Calculated properties

RbBr (Pm-3m), +2% biaxial strain in the (001) plane by LDA -> calculated energy band gap 3.88 eV; vs experimental value: unstrained RbBr (NaCl structure, Fm-3m): band gap = 7.2 eV
β-cristobalite SiO<sub>2</sub> (Fd-3m, no. 227), +3.6% axial strain in the [001] direction by GW (G₀W₀@PBE) -> calculated energy band gap 8.43 eV; vs experimental value: unstrained SiO2 (phase not stated): band gap = 9.0 eV (indirect)
Zn<sub>6</sub>S<sub>5</sub>Se (P3m1, no. 156) by HSE06@PBE -> calculated energy band gap 2.52 eV
HfTiO<sub>4</sub> (Pmmm, no. 47), applied [001]–[100] shear of +2.25% by PBE0 -> calculated energy band gap 4.08 eV; vs experimental value: HfTiO4 (orthorhombic, Pbcn): optical gap = 3.42 eV (nanostructure, nanocrystalline sputtered film, allowed indirect transition, optical transmission)
Zn2SeTe (P3m1), -3.6% uniaxial strain along [0001] by HSE06@PBE -> calculated energy band gap 1.47 eV; vs experimental value: unstrained ZnSe0.5Te0.5 (alloy, F-43m): band gap = 2.12 eV
WO<sub>3</sub> (Cmcm, no. 63) by GW (G₀W₀@PBE) -> calculated energy band gap 2.32 eV; vs experimental value: WO3 (phase not stated): band gap = 2.6 eV (direct)
Pd<sub>8</sub>GeSi<sub>7</sub> (Pm, no. 6) by PBEsol -> calculated energy band gap 0.00 eV
MgSnSeTe (P4/mmm), +1.5% uniaxial strain along [110] by optB86b-vdW -> calculated energy band gap 0.00 eV
SnGeO4 (Cmmm) by HSE06 -> calculated energy band gap 2.02 eV
W<sub>3</sub>S<sub>4</sub>Se<sub>2</sub>, two-dimensional (2D) nanosheet by GFN1-xTB (tight binding) -> calculated energy band gap 2.13 eV
orthorhombic LaYO<sub>3</sub> by LDA -> calculated energy band gap 4.37 eV
TlI, sheet by HSE06@PBE -> calculated energy band gap 3.34 eV
L10 NiFe (P4/mmm, no. 123), ε<sub>biax</sub> = -4.5% in the (001) plane, all other strains zero by PBE -> calculated energy band gap 0.00 eV
Zn<sub>2</sub>GeS<sub>3</sub> (P3m1, no. 156) by rSCAN -> calculated energy band gap 1.11 eV
Pt<sub>3</sub>Co<sub>2</sub>Ni (Cmmm, no. 65) by PBE -> calculated energy band gap 0.00 eV
SnGe (P6<sub>3</sub>mc, no. 186), +1.2% equibiaxial strain in (11-20) by B3PW91 -> calculated energy band gap 0.31 eV
MgAs<sub>2</sub>O<sub>6</sub> (P4<sub>2</sub>/mnm, no. 136) by PBEsol -> calculated energy band gap 0.68 eV
HfZrO<sub>4</sub> (P-4m2, no. 115) by GW (G₀W₀@PBE) -> calculated energy band gap 5.84 eV
AlIn<sub>3</sub>Sb<sub>4</sub> (Cm, no. 8) by r2SCAN -> calculated energy band gap 0.46 eV
Au3La (P4/mmm) by PBE -> calculated energy band gap 0.00 eV
OsSi (Pm-3m), +3% shear strain between [110] and [001] by PBE+SOC -> calculated energy band gap 0.00 eV; vs experimental value: unstrained OsSi (cubic, P213): band gap = 0.34 eV
As<sub>2</sub>Se<sub>3</sub>, two-dimensional (2D) nanosheet by HSE06@PBE -> calculated energy band gap 1.23 eV
Hf<sub>2</sub>GeSiTe<sub>2</sub> (P-4m2, no. 115), ε<sub>biax</sub> = +3% in the (001) plane, all other strains zero by r2SCAN (remark: doubtful: it relaxed to a cell whose proportions differ from the given one's by over 8%) -> calculated energy band gap 0.00 eV
Ta<sub>2</sub>Nb<sub>4</sub>Se<sub>15</sub> (Cm, no. 8) by HSE06@PBE -> calculated energy band gap 0.72 eV
CsNaPb2Br6 (P4/mmm) by PBEsol -> calculated energy band gap 1.47 eV
SiC<sub>3</sub> (P-4m2, no. 115) by GW (G₀W₀@PBE) -> calculated energy band gap 2.17 eV
ZrNBr, two-dimensional (2D) nanosheet, fixed ZrNCl cell by GLLB-SC -> calculated energy band gap 3.18 eV
WS<sub>2</sub> (P6<sub>3</sub>/mmc, no. 194), +0.5% equibiaxial strain in (0001) by LDA -> calculated energy band gap 0.80 eV; vs experimental value: unstrained WS2 (P63/mmc): band gap = 1.35 eV (indirect)
K<sub>3</sub>Au<sub>3</sub>Sb<sub>2</sub> (R-3m, no. 166), +1.5% [0001] uniaxial strain, lateral dimensions fixed by HSE06@PBE -> calculated energy band gap 1.59 eV
ScPb2SbO6 (P4/mmm), +1.2% biaxial strain in the (100) plane by PBE -> calculated energy band gap 2.10 eV
Zr<sub>3</sub>W<sub>3</sub>Al<sub>2</sub>C<sub>4</sub> (P-3m1, no. 164) by PBE -> calculated energy band gap 0.00 eV
Hg<sub>4</sub>SeTe<sub>3</sub> (P3m1, no. 156), fixed Cd<sub>4</sub>SeTe<sub>3</sub> cell by HSE06+D3(BJ) -> calculated energy band gap 0.00 eV